DFT results

At the MS-B86bl level, Ca3Pd2Ga3Ge (calcium palladium gallium germanide) (space group P31m) shows an average DOS within approximately ±0.4 eV of the Fermi level of 0.385 states/eV per atom.
At the optB88-vdW level, Ir4W4PO19 (space group Cm) shows an average DOS within approximately ±0.4 eV of the Fermi level of 0.301 states/eV per atom.